Calculated properties

β-Ga2O3 (C2/m), S on O's site next to a vacancy of O, in the lowest form on its migration path / HSE (remark: a rival form or path lies close; not checked against measurements) / lowest principal elastic dipole moment at charge 0 (positive sign: defect expands the lattice) 1.3 eV / intermediate principal elastic dipole component, charge 0 (sign convention: positive = expansive) 7.7 eV / largest principal value of the elastic dipole tensor in charge state 0 (positive for lattice expansion) 14.7 eV